{"compound": "oxygen vacancy near the a-ZrO2/a-Al2O3 interface", "system": "5.2 Å deep in the a-Al2O3 layer measured from interface 2, bonded to 3 Al", "method": "r2SCAN", "remark": "one site in one model; a metastable level in HSE06; the same calculation in HSE06 missed its lab check", "thermodynamic charge-state transition energy (+1/0) measured from the valence band top of amorphous ZrO2 [eV]": 2.79}